DFT results

* Mn6Be7 (R-3m, no. 166): PBE with spin-orbit coupling in second variation GGA-PBE orbital moment μL of the atom with the largest local moment 0.014 μB